GeSiO4 [Cmmm], ε_[100] = +1%, uniaxial by DFT-LDA -> energy relative to the unstrained structure 1.234 meV atom⁻¹, uniaxial stress σ (positive in tension) 5.078 GPa
H [Cmmm], [010]–[100] shear strain: +0.75% by rev-vdW-DF2 -> energy relative to the unstrained structure 0.018 meV atom⁻¹, shearing stress 0.011 GPa
rutile GeO2, +2.4% (001) biaxial strain, out-of-plane dimension fixed by rigid-ion Morse (force field) -> energy relative to the unstrained structure 18.75 meV atom⁻¹, mean biaxial stress (tension positive) 12.27 GPa
vacancy-ordered double perovskite Rb2SnBr6, -0.75% (001) biaxial strain by r2SCAN meta-GGA -> energy relative to the unstrained structure 0.287 meV atom⁻¹, mean biaxial stress (tension positive) -0.156 GPa
Al5InSb6 [P31m], -1% biaxial strain in the (0001) plane by GGA-PBE -> energy relative to the unstrained structure 2.139 meV atom⁻¹, mean biaxial stress (tension positive) -1.113 GPa
WZ AlAs, +2.4% (10-10) biaxial strain by r2SCAN meta-GGA -> energy relative to the unstrained structure 12.66 meV atom⁻¹, mean biaxial stress (tension positive) 3.599 GPa
orthorhombic CrB, -0.8% (001) biaxial strain by SevenNet-l3i5 (machine-learned potential) -> energy relative to the unstrained structure 1.591 meV atom⁻¹, mean biaxial stress (tension positive) -3.832 GPa
NbMo2Se4 [C2/m], ε_[001] = +2%, uniaxial by SevenNet-l3i5 (machine-learned potential) -> energy relative to the unstrained structure 0.527 meV atom⁻¹, uniaxial stress σ (positive in tension) 0.365 GPa
CdHg2S3 [Cm], -3% (100) biaxial strain, out-of-plane dimension fixed by Stillinger-Weber (force field) -> energy relative to the unstrained structure 22.89 meV atom⁻¹, mean biaxial stress (tension positive) -5.160 GPa
MgZnO2 [P-6m2], ε_[0001] = +0.8%, uniaxial by PBEsol+D3(BJ) -> energy relative to the unstrained structure 0.407 meV atom⁻¹, uniaxial stress σ (positive in tension) 1.476 GPa
W2MoS5Se [Cm], ε_[010] = +2%, uniaxial by PET-MAD-S 1.6+D3(BJ) (machine-learned potential) -> energy relative to the unstrained structure 4.974 meV atom⁻¹, uniaxial stress σ (positive in tension) 4.277 GPa
InGaAl4N6 [Cm], -2% (010) biaxial strain by PET-MAD-S 1.6 (machine-learned potential) -> energy relative to the unstrained structure 10.83 meV atom⁻¹, mean biaxial stress (tension positive) -7.649 GPa
zinc-blende SiGe, -2.25% (001) biaxial strain by GFN1-xTB (tight binding) -> energy relative to the unstrained structure 8.926 meV atom⁻¹, mean biaxial stress (tension positive) -2.801 GPa
Sn2S3Se [P21/m], -1.5% biaxial strain in the (001) plane by PET-OMat-S+D3(BJ) (machine-learned potential) -> energy relative to the unstrained structure 4.862 meV atom⁻¹, mean biaxial stress (tension positive) -2.284 GPa
Ge7Si [P3m1], +1% biaxial strain in the (0001) plane by r2SCAN meta-GGA -> energy relative to the unstrained structure 2.511 meV atom⁻¹, mean biaxial stress (tension positive) 1.846 GPa
BiSbSeTe2, free-standing 2D crystal, uniaxially strained in-plane by +1.5%, normal to a shortest lattice vector by PET-OMat-S (machine-learned potential) -> energy relative to the unstrained structure 1.086 meV atom⁻¹, in-plane uniaxial stress (+ tensile, − compressive) 0.726 N/m
NiAl7 [I4/mmm], +1.2% (001) biaxial strain by GGA-PBEsol (remark: doubtful) -> energy relative to the unstrained structure 3.134 meV atom⁻¹
Mg2SnGeN4 [Pc], -0.75% (100) biaxial strain by PET-MAD-S 1.6+D3(BJ) (machine-learned potential) -> energy relative to the unstrained structure 1.473 meV atom⁻¹, mean biaxial stress (tension positive) -2.418 GPa
antiferrodistortive SrTiO3, ε_[001] = +3%, uniaxial by GGA-PBEsol -> energy relative to the unstrained structure 7.990 meV atom⁻¹, uniaxial stress σ (positive in tension) 7.160 GPa
Bi3SbSe3Te3 [Cm], +3% (001) biaxial strain, out-of-plane dimension fixed by GGA-PBEsol -> energy relative to the unstrained structure 10.97 meV atom⁻¹, mean biaxial stress (tension positive) 1.772 GPa
GaAl2As3 [P3m1], +1% (0001) biaxial strain by r2SCAN meta-GGA -> energy relative to the unstrained structure 2.411 meV atom⁻¹, mean biaxial stress (tension positive) 1.663 GPa
BaMg2Bi2 [P-3m1], -3% (0001) biaxial strain by r2SCAN+rVV10 -> energy relative to the unstrained structure 16.18 meV atom⁻¹, mean biaxial stress (tension positive) -2.658 GPa
Pt3NiAl4 [R3], ε_[1-100] = +1%, uniaxial by PET-MAD-S 1.6 (machine-learned potential) -> energy relative to the unstrained structure 0.917 meV atom⁻¹, uniaxial stress σ (positive in tension) 2.018 GPa
ScTaNb2Mn2 [Imm2], -3% (001) biaxial strain by SevenNet-0 (machine-learned potential) -> energy relative to the unstrained structure 11.58 meV atom⁻¹, mean biaxial stress (tension positive) -3.617 GPa
CdZnSeTe [R3m], -1.2% (10-10) biaxial strain by MACE-MPA-0 (machine-learned potential) -> energy relative to the unstrained structure 1.852 meV atom⁻¹, mean biaxial stress (tension positive) -0.828 GPa
Ga3AlN4 [Pm], -2.25% (001) biaxial strain by GFN1-xTB (tight binding) -> energy relative to the unstrained structure 8.295 meV atom⁻¹, mean biaxial stress (tension positive) -4.737 GPa
antifluorite Li2S [Fm-3m], -1% (001) biaxial strain by WC -> energy relative to the unstrained structure 0.911 meV atom⁻¹, mean biaxial stress (tension positive) -0.960 GPa
AgLaNCl [R3m], +1% biaxial strain in the (0001) plane by DFT-LDA -> energy relative to the unstrained structure 1.702 meV atom⁻¹, mean biaxial stress (tension positive) 1.414 GPa
rhombohedral BiFeO3, -4.5% (0001) biaxial strain, out-of-plane dimension fixed by PET-OMat-S (machine-learned potential) (remark: not the ground state) -> energy relative to the unstrained structure 59.82 meV atom⁻¹, mean biaxial stress (tension positive) -17.83 GPa
Co2Pd [P-3m1], +0.75% (0001) biaxial strain by MACE-MPA-0 (machine-learned potential) -> energy relative to the unstrained structure 1.700 meV atom⁻¹, mean biaxial stress (tension positive) 2.808 GPa
GaS, free-standing 2D crystal, uniaxially strained in-plane by -0.75%, normal to a shortest lattice vector by PET-OMAD-S+D3(BJ) (machine-learned potential) -> energy relative to the unstrained structure 0.428 meV atom⁻¹, in-plane uniaxial stress (+ tensile, − compressive) -0.644 N/m
Ni5AgIn6 [Pmmm], +1.5% shear strain between [100] and [010] by CHGNet 0.3.0 (machine-learned potential) -> energy relative to the unstrained structure 0.261 meV atom⁻¹, shearing stress 0.316 GPa